First-principles data

GaAlN2, (11-20)-oriented film, thickness ≈ 8 Å, B substituted for the outermost Ga by PBE -> mean nearest-neighbour distance 1.736 Å, vertical height h between the lowest and highest atoms 5.894 Å, nearest-neighbour separation between a substitutional atom and the host film 1.458 Å
luzonite-type InGa3P4 (#215) by PBEsol -> calculated widest band gap in the vicinity of the Fermi level 1.148 eV, calculated energy separation between the highest filled and lowest empty states 1.148 eV
tetragonal LaGeSi (#119), (100) facet, 8.6-Å-thick slab by PBE -> mean nearest-neighbour distance 2.668 Å, film thickness measured between the outermost atomic centers 7.258 Å, shortest nearest-neighbor distance 2.381 Å
tetragonal SnSiO4 (#113) by HSE06@PBE -> calculated direct band gap 3.925 eV
monoclinic GeSSe (#5), neutral Li in an interstitial position (Li(i)), 36-atom host supercell by PBEsol -> maximum atomic displacement in the host lattice 0.197 Å
triclinic Al2TaNbN4O2 (#1), neutral N vacancy defect (VN) (site 4 of 4), 30-atom host supercell by PBE (remark: doubtful) -> largest atomic spin magnetic moment 0.197 μ_B
monoclinic Pb2Sn4S3Se3 (#6), neutral antisite S on the Sn sublattice (SSn) (site 4 of 4), 24-site supercell, all Δμ = 0 relative to the elemental phases by PBE -> defect formation energy 2.2 eV
monoclinic SnGeSiN4 (#11) by LDA -> electron effective mass 0.30 m_e